formula; case; functional; remark; result
InSb(110) surface without adsorbates; neutral S atom on Sb's site, in-plane supercell area 1.80 nm²; RPBE//r2SCAN+rVV10; r2SCAN+rVV10 missed its lab check; "segregation energy from the sixth atomic layer to the top atomic layer (negative if favourable) -0.41 eV; segregation energy from the sixth atomic layer to the second atomic layer (negative if favourable) -0.16 eV; segregation energy from the sixth atomic layer to the third atomic layer (negative if favourable) 0.06 eV; segregation energy from the sixth atomic layer to the fourth atomic layer (negative if favourable) -0.05 eV"
clean InN(10-10); neutral Zn atom on In's site, 1.61 nm² cell; RPBE//r2SCAN+rVV10; "r2SCAN+rVV10 missed its lab check; may include the trapping of the dopant's carrier"; "segregation energy from the sixth atomic layer to the top atomic layer (negative if favourable) -0.98 eV; segregation energy from the sixth atomic layer to the second atomic layer (negative if favourable) -0.13 eV; segregation energy from the sixth atomic layer to the third atomic layer (negative if favourable) -0.23 eV; segregation energy from the sixth atomic layer to the fourth atomic layer (negative if favourable) -0.03 eV"
chlorine-passivated germanium (110) surface; neutral As atom on Ge's site, in-plane supercell area 1.36 nm²; RPBE//r2SCAN+rVV10; "r2SCAN+rVV10 missed its lab check; includes the strain of a crowded layer"; "segregation energy from the sixth atomic layer to the top atomic layer (negative if favourable) -0.20 eV; segregation energy from the sixth atomic layer to the second atomic layer (negative if favourable) -0.15 eV; segregation energy from the sixth atomic layer to the fourth atomic layer (negative if favourable) -0.08 eV; segregation energy from the sixth atomic layer to the top atomic layer, with that site's Cl gone to the gas as ½ Cl2 (negative if favourable) -0.55 eV"
chlorine-passivated germanium (110) surface; neutral Sb atom on Ge's site, in-plane supercell area 1.36 nm²; HSE06-D3(BJ)//r2SCAN+rVV10; "r2SCAN+rVV10 missed its lab check; includes the strain of a crowded layer; its electronic state is in doubt"; "segregation energy from the sixth atomic layer to the top atomic layer (negative if favourable) -0.57 eV; segregation energy from the sixth atomic layer to the second atomic layer (negative if favourable) -0.45 eV; segregation energy from the sixth atomic layer to the third atomic layer (negative if favourable) -0.06 eV; segregation energy from the sixth atomic layer to the fourth atomic layer (negative if favourable) -0.05 eV; segregation energy from the sixth atomic layer to the top atomic layer, with that site's Cl gone to the gas as ½ Cl2 (negative if favourable) -0.40 eV"
clean InAs(110); neutral C atom on As's site, 1.57 nm² cell; rev-vdW-DF2//r2SCAN+rVV10; r2SCAN+rVV10 missed its lab check; "segregation energy from the sixth atomic layer to the top atomic layer (negative if favourable) 0.50 eV; segregation energy from the sixth atomic layer to the second atomic layer (negative if favourable) 0.00 eV; segregation energy from the sixth atomic layer to the third atomic layer (negative if favourable) 0.13 eV; segregation energy from the sixth atomic layer to the fourth atomic layer (negative if favourable) -0.02 eV"
H:Si(110) surface; neutral Ga atom on Si's site, A_cell = 1.25 nm²; rev-vdW-DF2//r2SCAN+rVV10; r2SCAN+rVV10 missed its lab check; "segregation energy from the sixth atomic layer to the top atomic layer (negative if favourable) 0.33 eV; segregation energy from the sixth atomic layer to the second atomic layer (negative if favourable) 0.06 eV; segregation energy from the sixth atomic layer to the third atomic layer (negative if favourable) 0.03 eV; segregation energy from the sixth atomic layer to the fourth atomic layer (negative if favourable) -0.01 eV; segregation energy from the sixth atomic layer to the top atomic layer, with that site's H gone to the gas as ½ H2 (negative if favourable) -0.12 eV"